Computed values

ωB97X-D3(BJ) run on gaseous MoO2Cl(NEtMe)⁺, doublet, cation of: chloro(ethylmethylamido)dioxomolybdenum (remark: the ion is at best metastable) finished: lowest Hirshfeld spin population among the oxygen atoms = 0.00, highest Hirshfeld spin population among the oxygen atoms = 0.06, unpaired spin population on chlorine from Hirshfeld analysis = 0.01, Hirshfeld spin population on the NEtMe ligand = 0.93